Calculated properties

compound, theory, remark, minimum adatom–Si distance at the TS of the lowest-barrier hop [Å], "adatom height at the transition state of the easiest hop, relative to the clean surface's outermost atom [Å]", Bader charge at the saddle point of the lowest-barrier hop [e], magnitude of the adatom's Hirshfeld magnetic moment (spin only) at the easiest hop's transition state [μB]
"a single Pt adatom on bare NiSi(010), in the setting Pnma, whose b is the shortest axis", r²SCAN+rVV10, "probably depends on the cell's size; the thin slab distorts; the surface is metastable, as it has a lower form", 2.23, 1.50, -1.24, 0.00